Calculated properties

single-layer SnS-type PbSnTe₂ with upper Sn/Te and lower Pb/Te atoms, in a form with no polar shift, on its own relaxed lattice by r2SCAN+rVV10 (remark: not checked against measurements) -> total energy minus that of the polar form 4.43 meV per 4-atom cell
SnS-structured monolayer SiSe, in a form with the polar displacement turned along the zigzag axis, on the polar form's lattice by PBEsol (remark: not checked against measurements; the gap closes away from the polar form, so it's sensitive to the k-mesh; the gap closes, so it's sensitive to the k-mesh) -> total energy minus that of the polar form 47.16 meV per 4-atom cell
Janus monolayer Pb₂STe of SnS type with Pb–S in the top sublayer and Pb–Te in the bottom sublayer, in a form with the polar displacement turned along the zigzag axis, on the polar form's lattice by r²SCAN (remark: not checked against measurements) -> total energy minus that of the polar form 52.31 meV per 4-atom cell
SnS-structured monolayer GeSe, at +2% strain along the zigzag axis with the other axis held, in a form that is relaxed from a start with the two planes slid opposite ways, and the metals close together between the chalcogens, on the polar form's lattice by r²SCAN (remark: not checked against measurements) -> total energy minus that of the polar form -41.51 meV per 4-atom cell
an SnS-type monolayer of SnS, at -4% biaxial strain, in a form that is relaxed from a start with the two planes slid opposite ways, and the metals close together between the chalcogens, on the polar form's lattice by r2SCAN+rVV10 (remark: not checked against measurements) -> total energy minus that of the polar form 518.54 meV per 4-atom cell
an SnS-type monolayer of SnSiSe2 (Si and Se above, Sn and Se below), in a form with no polar shift, on the polar form's lattice by LDA (remark: not checked against measurements) -> total energy minus that of the polar form 125.29 meV per 4-atom cell